Computed values

| formula | space group | case | method | calculated surface gap [eV] |
|---|---|---|---|---|
| Ca(N3)2 | Fddd | (010) surface, ending in 2 N over CaN2 | r2SCAN meta-GGA | 3.45 |
| PN2H | P212121 | (001) surface, ending in N over H | r2SCAN meta-GGA | 4.74 |
| (102)-oriented BaLa2FeS5 surface | I4/mcm | top layer La, then S | r2SCAN meta-GGA | 0.22 |
| (10-11)-oriented BaCu2SnS4 surface | P3121 | top layer a half layer of Ba, then S | r2SCAN meta-GGA | 0.00 |
| CuGaSnS4 | I-4 | (100) surface, ending in half a plane of S over half a plane of S and CuGaSn | r2SCAN meta-GGA | 0.34 |
| (110)-oriented Cd2OSe surface | I-42d | top layer Cd, then OSe | r2SCAN meta-GGA | 0.29 |
| GdAlO3 perovskite | Pnma | (100) surface, ending in 2 O over Gd, Al2O2, Gd, 2 O, 2 O, Gd and Al2O | r2SCAN meta-GGA | 3.92 |
| (60-1)-oriented CaSb2O4 surface | C2/m | top layer a half layer of Sb, then O, O, O, a half layer of Sb, Ca, a half layer of Sb, O, O, O, O, O, a half layer of Sb and Ca | r2SCAN+rVV10 | 3.04 |
| Rb2SnAs2 | Ibam | (110) surface, ending in Rb over As | r2SCAN+rVV10 | 1.21 |
| (010)-oriented TiSnO4 surface | Cmmm | top layer O, then TiSnO2 | r2SCAN meta-GGA | 2.21 |
| (001)-oriented Pb(OH)Cl surface | Pnma | top layer Cl, then H | r2SCAN meta-GGA | 3.73 |
| (001)-oriented SrCu2O3 surface | Cmmm | top layer a half layer of Sr, then Cu2O3 | r2SCAN meta-GGA | 1.10 |